| compound | symmetry | system | theory | remark | formation energy [eV] |
|---|---|---|---|---|---|
| Hf3SSe5 | P3m1 | neutral H interstitial, 36-atom cell, from the pure elements | r2SCAN+rVV10 | doubtful: it includes the strain energy of another functional's geometry | 1.01 |